Formula  System  Theory  Remark  Result
bare (0001)-oriented cobalt surface  ordered monolayer of the phosphonic acid C6H7O3P (R-PO(OH)2 → RPO3* + H2, R = phenyl), 3.17 molecules per nm², 1 per cell  r2SCAN+rVV10 on rev-vdW-DF2 geometries  this kind of calculation missed its lab check; such changes were mostly too negative  change in work function on coating -1.72 eV
pristine m-HfO₂(001)  ordered monolayer of the amine C4H11N (R-NH2 → RNH2*, R = butyl), 2.53 molecules per nm², 2 per cell  optB88-vdW on rev-vdW-DF2 geometries  this kind of calculation missed its lab check; such changes were mostly too negative; includes a rearrangement of the surface  change in work function on coating (the step in the vacuum level, with no band bending) -1.88 eV
bare Cu2O(111)  ordered monolayer of the phosphonic acid C12H24F3O3P (R-PO(OH)2 → RPO3H* + H*, R = 12,12,12-trifluorododecyl, H* on a surface anion), 3.23 molecules per nm², 1 per cell  optB88-vdW on rev-vdW-DF2 geometries  this kind of calculation missed its lab check; such changes were mostly too negative; a non-stoichiometric surface may be more stable; includes a rearrangement of the surface  change in work function on coating (the step in the vacuum level, with no band bending) 0.03 eV
clean anatase TiO₂(101) surface  ordered monolayer of the thiol C6H6S (R-SH → RS* + H*, R = phenyl, H* on a surface anion), 3.45 molecules per nm², 2 per cell  optB88-vdW on rev-vdW-DF2 geometries  this kind of calculation missed its lab check; such changes were mostly too negative  change in work function on coating (the step in the vacuum level, with no band bending) -0.51 eV
bare Cu(100)  ordered monolayer of the thiol C4H10S (R-SH → RS* + ½ H2, R = butyl), 5.26 molecules per nm², 2 per cell  BEEF-vdW on rev-vdW-DF2 geometries  this kind of calculation missed its lab check; without the metal adatoms that real thiolates bind; such changes were mostly too negative  change in work function on coating -1.62 eV
bare α-Al2O3(0001)  ordered monolayer of the carboxylic acid C19H38O2 (R-COOH → RCOO* + H*, R = octadecyl, H* on a surface anion), 5.11 molecules per nm², 1 per cell  r2SCAN+rVV10 on rev-vdW-DF2 geometries  this kind of calculation missed its lab check; such changes were mostly too negative  change in work function on coating (the step in the vacuum level, with no band bending) -0.38 eV
2×1 reconstruction of Ge(100) with one H at each end of every dimer  ordered monolayer of the alkyne C10H18 (Ge-H* + R-C≡CH → Ge-CH=CHR*, R = octyl), 3.13 molecules per nm², 1 per cell  BEEF-vdW on rev-vdW-DF2 geometries  this kind of calculation missed its lab check; such changes were mostly too negative  change in work function on coating (the step in the vacuum level, with no band bending) -0.79 eV
bare (110)-oriented molybdenum surface  ordered monolayer of the amine C10H6F17N (R-NH2 → RNH2*, R = 1H,1H,2H,2H-perfluorodecyl), 2.38 molecules per nm², 1 per cell  r2SCAN+rVV10 on rev-vdW-DF2 geometries  this kind of calculation missed its lab check; such changes were mostly too negative  change in work function on coating -1.16 eV
pristine (100) face of TiN  ordered monolayer of the amine C18H39N (R-NH2 → RNH2*, R = octadecyl), 3.2 molecules per nm², 2 per cell  optB88-vdW on rev-vdW-DF2 geometries  this kind of calculation missed its lab check; such changes were mostly too negative; noisy by about 0.05 eV  change in work function on coating -1.57 eV
OH-terminated α-quartz SiO₂(0001) with 9.7 geminal OH groups per nm²  ordered monolayer of the aminosilane C6H17NSi (O-H* + R-SiMe2(NMe2) → O-SiMe2R* + HNMe2, R = ethyl), 1.95 molecules per nm², 2 per cell  rev-vdW-DF2  this kind of calculation missed its lab check; such changes were mostly too negative  change in work function on coating (the step in the vacuum level, with no band bending) -0.97 eV
bare (110)-oriented tungsten surface  ordered monolayer of the alcohol C8H18O (R-OH → RO* + ½ H2, R = octyl), 4.72 molecules per nm², 1 per cell  BEEF-vdW on rev-vdW-DF2 geometries  this kind of calculation missed its lab check; such changes were mostly too negative  change in work function on coating -2.31 eV
bare Ta(110)  ordered monolayer of the carboxylic acid C9H18O2 (R-COOH → RCOO* + ½ H2, R = octyl), 3.72 molecules per nm², 2 per cell  r2SCAN+rVV10 on rev-vdW-DF2 geometries  this kind of calculation missed its lab check; such changes were mostly too negative; a carboxylate has bent over, and binds through its carbon too  change in work function on coating -1.51 eV
bare (111)-oriented silver surface  ordered monolayer of the carboxylic acid C9H18O2 (R-COOH → RCOO* + ½ H2, R = octyl), 3.97 molecules per nm², 2 per cell  r2SCAN+rVV10 on rev-vdW-DF2 geometries  this kind of calculation missed its lab check; such changes were mostly too negative  change in work function on coating -0.17 eV
pristine m-ZrO₂(1̄11)  ordered monolayer of the phosphonic acid C2H7O3P (R-PO(OH)2 → RPO3H* + H*, R = ethyl, H* on a surface anion), 2.25 molecules per nm², 1 per cell  optB88-vdW on rev-vdW-DF2 geometries  this kind of calculation missed its lab check; such changes were mostly too negative; protons moved, so the layer isn't quite the equation's product  change in work function on coating (the step in the vacuum level, with no band bending) -1.18 eV
bare (111)-oriented gold surface  ordered monolayer of the thiol C12H10S (R-SH → RS* + ½ H2, R = biphenyl-4-yl), 3.92 molecules per nm², 2 per cell  optB88-vdW on rev-vdW-DF2 geometries  this kind of calculation missed its lab check; without the metal adatoms that real thiolates bind; such changes were mostly too negative; noisy by about 0.05 eV; without the herringbone reconstruction  change in work function on coating -1.33 eV
bare (0001)-oriented ruthenium surface  ordered monolayer of the phosphonic acid C12H24F3O3P (R-PO(OH)2 → RPO3H* + ½ H2, R = 12,12,12-trifluorododecyl), 3.17 molecules per nm², 1 per cell  r2SCAN+rVV10 on rev-vdW-DF2 geometries  this kind of calculation missed its lab check; such changes were mostly too negative  change in work function on coating -1.57 eV
pristine (101̄0) face of GaN  ordered monolayer of the thiol C8H18S (R-SH → RS* + H*, R = octyl, H* on a surface anion), 2.43 molecules per nm², 2 per cell  r2SCAN+rVV10 on rev-vdW-DF2 geometries  this kind of calculation missed its lab check; such changes were mostly too negative  change in work function on coating (the step in the vacuum level, with no band bending) -0.69 eV